Calculated properties

[DFT-r2SCAN] monoclinic ordered W0.5Mo4.5Ge3 (No. 5): lattice parameter a = 11.02 Å, lattice constant b = 9.835 Å, length of lattice vector c = 4.979 Å
[HSE12s] BaCu2SnSe4 (Ama2), Pb substituting for Sn, 1 in 4 (remark: doubtful): theoretical largest spacing between adjacent energy levels near the Fermi level = 1.398 eV; vs lab value: undoped BaCu2SnSe4 (Ama2): band gap 1.8 eV
[DFT-r2SCAN] orthorhombic Cs2IrOCl5(0 0 1) slab (No. 63), 17.3 Å thick layer: conduction band minimum below the vacuum level = 5.14 eV
[TASK] orthorhombic La3Pd(1 0 0) slab (No. 62), 10.8 Å thick layer: density of states within about 0.2 eV of the Fermi energy = 1.125 states/eV per atom
[DFT-HSE06] rhombohedral Ca2NiCu(11-20) slab (No. 160), 4.0 Å thick layer: theoretical bandgap = 0.00 eV
[DFT-HSE06] hexagonal YH3O3(0001) slab, 8.7 Å thick layer: theoretical bandgap = 5.38 eV
[DFT-r2SCAN] hexagonal CuZn15 (No. 187), Sn_Zn defect (site 1 of 5), 1 out of 45 (remark: doubtful): ΔE_sub = 1.49 eV
[rVV10] monoclinic Ta2Te3 (No. 11): density of states within about 0.2 eV of the Fermi energy = 0.387 states/eV per atom, Hill shear modulus = 22.47 GPa, modulus of elasticity (Hill average) = 56.60 GPa, Poisson's ratio (Hill) = 0.259
[DFT-r2SCAN] tetragonal HfPt6Ag (No. 123), neutral Pt_Ag defect, supercell size: 32 atoms, reference: pure elements: formation enthalpy = 0.07 eV
[DFT-PBEsol] wurtzite GaAs (No. 186), W_Ga defect, 1 out of 24 (remark: doubtful: the moment doesn't fit the electron count, so bands are partly filled on this k-mesh): theoretical largest spacing between adjacent energy levels near the Fermi level = 0.320 eV, theoretical gap between the highest occupied and lowest unoccupied levels = 0.000 eV; vs lab value: undoped GaAs (phase not stated): band gap 1.42 eV (crystalline material)
[rev-vdW-DF2] B4PAsSb2 (Pmm2), Te substituting for As, 1 in 8 (remark: doubtful: it includes the strain energy of another functional's geometry): ΔE_sub = 1.63 eV
[DFT-r2SCAN] monoclinic Al7PAs6 (No. 8), Si_P defect, 1 out of 5: lattice parameter a = 13.25 Å, lattice constant b = 4.003 Å, length of lattice vector c = 12.01 Å, average of the 4 shortest interatomic distances from the doping site = 2.424 Å, relative change in volume per atom = 0.430 %
[r2SCAN+D3(BJ)] monoclinic ZnN2F2 (No. 12), Ga_Zn defect, 1 out of 7: lattice parameter a = 5.517 Å, lattice constant b = 3.187 Å, length of lattice vector c = 8.118 Å, average of the 6 shortest interatomic distances from the doping site = 1.946 Å, relative change in volume per atom = 3.532 %
[DFT-HSE06] GeBiSbTe4 (P21/m) (remark: doubtful: it includes the strain energy of another functional's geometry): ΔE_mix vs. R-3m GeBi2Te4 and R-3m GeSb2Te4 = -0.922 meV/atom
[DFT-r2SCAN] cubic MgAuSb(1 1 0) slab (No. 216), 6.8 Å thick layer: workfunction = 4.32 eV
[PET-OMat-S (machine-learned potential)] hexagonal CoPt5 (No. 189): average volume per atom = 15.1 Å³/atom
[r2SCAN+rVV10] delta′-NbN (No. 194), Ba_Nb defect, 1 out of 24: density of states within about 0.4 eV of the Fermi energy = 0.236 states/eV per atom
[PBEsol+DMFT] tetragonal BaNiAuP (No. 129): largest screened d-shell local moment in the paramagnetic phase = 0.087 μB, largest instantaneous d-electron local moment = 0.991 μB, quasiparticle mass renormalization = 1.157
[DFT-r2SCAN] rhombohedral LuBiO3(11-20) slab (No. 161), 5.9 Å thick layer: conduction band minimum below the vacuum level = 1.80 eV
[HISS] monoclinic CoTi2S4 (No. 12): theoretical bandgap = 0.00 eV
[WC] rhombohedral InGaAl2P4 (No. 160), Si_P defect (next to 3 Al and 1 Ga), 1 out of 16 (remark: doubtful: the moment doesn't fit the electron count, so bands are partly filled on this k-mesh): theoretical largest spacing between adjacent energy levels near the Fermi level = 0.992 eV, theoretical gap between the highest occupied and lowest unoccupied levels = 0.000 eV
[MS-B86bl] tetragonal YZrCu4Si4 (No. 123): density of states within about 0.4 eV of the Fermi energy = 0.211 states/eV per atom
[DFT-PBEsol] orthorhombic Ca2Pt4GaSi3 (No. 21): density of states within about 0.4 eV of the Fermi energy = 0.489 states/eV per atom
[vdW-DF-C09] rhombohedral Ag5Al2(10-11) slab (No. 166), 12.5 Å thick layer (remark: doubtful: it includes the strain energy of another functional's geometry): surface energy per unit area = 1.39 J/m²